Computed values

Within DFT-r2SCAN, amorphous Ru50Ti50 with one Ti atom replaced by Rh (site average) (remark: this method missed its lab check; a learned potential made the glass; only 1 site gave a value; sites were chosen for an easy hop of the host's atom) is found to have an activation energy of the vacancy hop relative to that of Ti itself (difference in barriers minus vacancy binding) of 0.00 eV.

Within DFT-HSE06, N on O's site next to N on O's site in monoclinic HfO2 in P21/c (charge +3, spin 1/2, on the O site with 3 Hf at a mean 2.08 Å and the O site with 3 Hf at a mean 2.08 Å, about C1 symmetry, nucleus: Hf with 5 O at 2.00 to 2.11 Å and 2 N at 2.28 to 2.33 Å, 2.28 Å from the atom with the most spin) (remark: the isotropic part lacks core polarization) is found to have a ¹⁷⁷Hf principal hyperfine coupling constant (smallest in magnitude) of -6.96 MHz, a ¹⁷⁷Hf principal hyperfine coupling constant (middle by magnitude) of -36.2 MHz and a principal component of A(¹⁷⁷Hf) with the largest absolute value of -39.1 MHz.